First-principles data

Compound	Space group	Case	Theory	Remark	Average inverse relaxation time for phonon-defect scattering at 0.5 THz (mass term only) [ns⁻¹]	Average inverse relaxation time for phonon-defect scattering at 1 THz (mass term only) [ns⁻¹]	Average inverse relaxation time for phonon-defect scattering at 1.5 THz (mass term only) [ns⁻¹]	Average inverse relaxation time for phonon-defect scattering at 2 THz (mass term only) [ns⁻¹]	Average inverse relaxation time for phonon-defect scattering at 3 THz (mass term only) [ns⁻¹]	Average inverse relaxation time for phonon-defect scattering at 4 THz (mass term only) [ns⁻¹]
Ga1 In1 O4 Zn1	R3m, #160	As(O), ordered model, O site with 1 Ga and 3 Zn neighbors, q = -1, defect density 1e20 cm⁻³, without phonon-carrier scattering	HSE06 (partly with r2SCAN force constants) + T-matrix and Boltzmann transport	the same calculation in r2SCAN missed its lab check on dopants that give free carriers; the change in the bonds probably reaches beyond the atoms calculated; the real, disordered material conducts heat much less well	0.0040	0.069	0.41	1.5	8.6	24